Calculated properties

Q: What does CCSD(T)-corrected RPA+rSE//r²SCAN+rVV10 give for HF/Si(100)-(2×1)-Br (one Br bonded to each dimer atom) (molecular adsorbate, areal density 0.85 nm⁻²) (remark: not checked against measurements)?
A: The adsorption energy (negative if bound) is -0.13 eV.

Q: What does ωB97M-V//PBE0-D3(BJ) give for the gas-phase reaction Zr(NMe2)3(SH) → Zr(NMe2)3 + SH (remark: not checked against measurements)?
A: The bond dissociation enthalpy at 298 K is 405.7 kJ/mol, the Gibbs energy of reaction at 298 K and 1 bar is 364 kJ/mol, the Gibbs energy of reaction at 500 K and 1 bar is 334 kJ/mol and the Gibbs energy of reaction at 700 K and 1 bar is 305 kJ/mol.